With HSE03, we obtain for Ta3NbAsP3 in Cm an energy of mixing from Nb4AsP3 and Ta4AsP3 in the Cm structure of 0.244 meV/atom. Calculations on Ta₂Nb₂AsP₃ in #8 with AM05 (remark: doubtful: it includes the strain energy of another functional's geometry) yield an energy of mixing from Nb4AsP3 and Ta4AsP3 in the Cm structure of 0.225 meV/atom.